Task: estimate the r2SCAN+rVV10 with PBEsol's Born charges and ε∞ result for rutile-phase TiO₂ ((110) film strained 25% of the way to the lattice of RuO2, space group Cmmm, the ideal rutile cell's axes a ≤ b, single domain at 0 K and fixed strain) (remark: this method missed its lab check; functionals disagree on whether it's polar; its symmetry isn't settled; undoped rutile TiO2 comes out much too soft).
Answer: mean static dielectric constant ε0 640, out-of-plane static dielectric constant 442, zero-frequency relative permittivity along a 370, static permittivity in the b direction 370 and c-axis static dielectric constant 1190